Simulation summary

orthorhombic AgCuS (010) with a tetragonal Cu2CdSnS4 (001) overlayer by r²SCAN+rVV10 with HSE06 band edges → valence offset (film less substrate) -0.0156 eV, conduction offset (film less substrate) -0.0743 eV
P6/mmm ThIr5(10-10) on P63/mmc Ru(10-10) by r²SCAN+rVV10 → work of separation 5.61 J/m², shortest distance across 2.66 Å, contact potential 0.758 eV
Lu on GaAs(110) by r2SCAN meta-GGA → interface energy -2.81 J/m²
hexagonal GaS (0001) on top of orthorhombic SnS (100) by r²SCAN+rVV10 → work of separation 0.291 J/m², shortest distance across 3.50 Å, interface dipole -0.0234 eV
P63/mmc Mg(10-11) on P212121 BaGeO3(001) by r²SCAN+rVV10 → shortest distance across 2.02 Å, interface dipole 1.92 eV
tetragonal Ba2SnO4 (001) with a tetragonal Bi2OS2 (001) overlayer, lattice match 2 by r²SCAN+rVV10 with HSE06 band edges → valence offset (film less substrate) 0.0919 eV, conduction offset (film less substrate) -3.39 eV
Fm-3m CaF2(111) on C2/m Lu2Si2O7(110) by r²SCAN+rVV10 → work of separation 1.26 J/m², shortest distance across 2.13 Å, interface dipole -0.769 eV
R-3 Te4O9(0001) on C2/m Ga4GeO8(20-1) by r²SCAN+rVV10 with HSE06 band edges → valence offset (film less substrate) 2.92 eV, conduction offset (film less substrate) 2.29 eV